Calculated properties

- (101)-oriented alpha-cristobalite SiO2 with 4.9 Q3 Si-OH surface sites per nm², band of the bend of OH bonded to Si (mixed with the Si-O stretch of OH bonded to Si; the 2nd highest in wavenumber of 3 such; one mode per cell) at the reacting site before the step Zr-O-H* + HfCl4 → Zr-O-HfCl3* + HCl (earlier: ZrCl4 binds at O-H and loses Cl as HCl, then H2O replaces the grafted group's Cl with OH, releasing HCl (three times)), cell area 1.6 nm²: DFT-PBEsol (remark: not checked against measurements; rough, from few k-points) per-cell infrared absorption intensity summed over x and y in the surface plane 92 km/mol